DFT results

La2Ni2I [P-6m2], -2.25% biaxial strain in the (11-20) plane, other dimensions held
functional: GGA-PBEsol
density of electronic states g(E) within roughly 0.2 eV on either side of the Fermi level: 0.914 states/eV per atom
strain-induced change in total energy: 11.11 meV per atom

MoHfSe₄, atomically thin sheet
functional: GGA-PBEsol
density of electronic states g(E) within roughly 0.2 eV on either side of the Fermi level: 0.521 states/eV per atom

K2CuFeCl6 [P4/mmm]
functional: AM05
density of electronic states g(E) within roughly 0.2 eV on either side of the Fermi level: 0.539 states/eV per atom
degree of spin polarisation around E_F: -52.94 %
max. atomic spin moment m_s: 3.578 μ_B

trigonal ordered W₀.₅Mo₀.₅N [P3m1], +0.5% uniaxial strain along [11-20]
functional: RPBE
density of electronic states g(E) within roughly 0.2 eV on either side of the Fermi level: 0.673 states/eV per atom

FeCo3PtNi3 [P-4m2], -0.8% uniaxial strain along [001]
functional: GGA-PBEsol
density of electronic states g(E) within roughly 0.2 eV on either side of the Fermi level: 1.015 states/eV per atom
degree of spin polarisation around E_F: -61.37 %
max. atomic spin moment m_s: 2.661 μ_B
strain-induced change in total energy: 0.361 meV per atom
axial stress under uniaxial loading (tensile positive): -1.397 GPa

orthorhombic SnNi₄Ce [Cmmm]
functional: rSCAN
remark: doubtful
density of electronic states g(E) within roughly 0.2 eV on either side of the Fermi level: 1.287 states/eV per atom

orthorhombic Sn₂FeMgH₆ [Amm2]
functional: rev-vdW-DF2
density of electronic states g(E) within roughly 0.2 eV on either side of the Fermi level: 0.284 states/eV per atom
degree of spin polarisation around E_F: -25.71 %
max. atomic spin moment m_s: 1.429 μ_B

rhombohedral Ta₂NbTi₂C₅ [R3m], -2% uniaxial strain along [0001]
functional: GGA-PBEsol
density of electronic states g(E) within roughly 0.2 eV on either side of the Fermi level: 0.320 states/eV per atom
strain-induced change in total energy: 6.355 meV per atom
axial stress under uniaxial loading (tensile positive): -9.457 GPa

monoclinic PtNbS₄ [P2/m]
functional: AM05
density of electronic states g(E) within roughly 0.2 eV on either side of the Fermi level: 0.605 states/eV per atom

tetragonal ZnNa₂ [I4/mcm]
functional: revPBE
density of electronic states g(E) within roughly 0.2 eV on either side of the Fermi level: 0.415 states/eV per atom

cubic manganese nickel nitride [Pm3̄m]
functional: GGA-PBE
density of electronic states g(E) within roughly 0.2 eV on either side of the Fermi level: 1.269 states/eV per atom

tetragonal IrScSi₃ [I4mm], +4.5% uniaxial strain along [110], other dimensions held
functional: GGA-PBE
density of electronic states g(E) within roughly 0.2 eV on either side of the Fermi level: 0.310 states/eV per atom
strain-induced change in total energy: 15.88 meV per atom
axial stress under uniaxial loading (tensile positive): 6.689 GPa

orthorhombic VTi₂ZrSi₄ [Pmmm], at 20 GPa
functional: GGA-PBE
density of electronic states g(E) within roughly 0.2 eV on either side of the Fermi level: 0.557 states/eV per atom

tetragonal ZrNbO₄ [P4̄m2], +1.2% biaxial strain in the (001) plane
functional: GGA-PBEsol
remark: doubtful: the average over energy may be far from the value at the Fermi level itself, and can even change the other way
density of electronic states g(E) within roughly 0.2 eV on either side of the Fermi level: 0.633 states/eV per atom

orthorhombic WNbSi₄ [Amm2], +2.25% biaxial strain in the (010) plane, other dimensions held
functional: GGA-PBE
density of electronic states g(E) within roughly 0.2 eV on either side of the Fermi level: 0.624 states/eV per atom
strain-induced change in total energy: 16.77 meV per atom
direction-averaged in-plane stress σ_ip (positive for tension): 7.901 GPa

CaF2-type cobalt disilicide
functional: DFT-LDA
density of electronic states g(E) within roughly 0.2 eV on either side of the Fermi level: 0.343 states/eV per atom
Fermi-surface average of v_F: 7.444 10⁵ m/s

cubic InAu₄P [F4̄3m], on the lattice of Au4InAs
functional: WC
remark: doubtful
density of electronic states g(E) within roughly 0.2 eV on either side of the Fermi level: 0.397 states/eV per atom

cubic FeLaSe₃ [Pm3̄m], on the lattice of LaFeS3
functional: GGA-PBE
density of electronic states g(E) within roughly 0.2 eV on either side of the Fermi level: 0.978 states/eV per atom
degree of spin polarisation around E_F: -68.75 %
max. atomic spin moment m_s: 2.061 μ_B

cubic tetranickel nitride [P4̄3m]
functional: DFT-LDA
density of electronic states g(E) within roughly 0.2 eV on either side of the Fermi level: 0.897 states/eV per atom

trigonal GaIn₂Sb₃ [P3m1]
functional: r2SCAN meta-GGA
remark: doubtful
density of electronic states g(E) within roughly 0.2 eV on either side of the Fermi level: 0.016 states/eV per atom

orthorhombic NiCoW₂ [Pmmm], +1.5% biaxial strain in the (001) plane
functional: PW91
density of electronic states g(E) within roughly 0.2 eV on either side of the Fermi level: 0.751 states/eV per atom
Fermi-surface average of v_F: 3.655 10⁵ m/s

hexagonal molybdenum monophosphide
functional: LAK
density of electronic states g(E) within roughly 0.2 eV on either side of the Fermi level: 0.339 states/eV per atom
Fermi-surface average of v_F: 6.789 10⁵ m/s

cubic ordered Ta₃Ge₀.₅Si₀.₅ [Pm3̄], +1% biaxial strain in the (001) plane
functional: r2SCAN meta-GGA
density of electronic states g(E) within roughly 0.2 eV on either side of the Fermi level: 0.974 states/eV per atom
strain-induced change in total energy: 3.478 meV per atom
direction-averaged in-plane stress σ_ip (positive for tension): 3.537 GPa

TaCuIrCo [Pmmm]
functional: vdW-DF
remark: doubtful
density of electronic states g(E) within roughly 0.2 eV on either side of the Fermi level: 0.208 states/eV per atom

tetragonal IrRe₃ [I4/mmm]
functional: GGA-PBE
density of electronic states g(E) within roughly 0.2 eV on either side of the Fermi level: 0.751 states/eV per atom
Fermi-surface average of v_F: 5.658 10⁵ m/s

monoclinic ordered TiSi₀.₅Ge₀.₅ [C2/m]
functional: r2SCAN+rVV10
density of electronic states g(E) within roughly 0.2 eV on either side of the Fermi level: 0.489 states/eV per atom
Fermi-surface average of v_F: 3.653 10⁵ m/s

tetragonal yttrium nickel borocarbide [I4/mmm]
functional: DFT-LDA
density of electronic states g(E) within roughly 0.2 eV on either side of the Fermi level: 0.475 states/eV per atom

cubic CuIr₂ [Fm3̄m]
functional: DFT-LDA
density of electronic states g(E) within roughly 0.2 eV on either side of the Fermi level: 1.446 states/eV per atom
Fermi-surface average of v_F: 3.614 10⁵ m/s

cubic ZnNi₃B [Pm3̄m]
functional: rSCAN
density of electronic states g(E) within roughly 0.2 eV on either side of the Fermi level: 0.695 states/eV per atom

hR6-calcium disilicide
functional: revPBE
density of electronic states g(E) within roughly 0.2 eV on either side of the Fermi level: 0.167 states/eV per atom

AuTe2I [Pmma], -1.6% uniaxial strain along [010]
functional: SCAN
remark: doubtful
density of electronic states g(E) within roughly 0.2 eV on either side of the Fermi level: 0.075 states/eV per atom

tetragonal ZrHf₃CN₃ [I4mm]
functional: r2SCAN meta-GGA
density of electronic states g(E) within roughly 0.2 eV on either side of the Fermi level: 0.257 states/eV per atom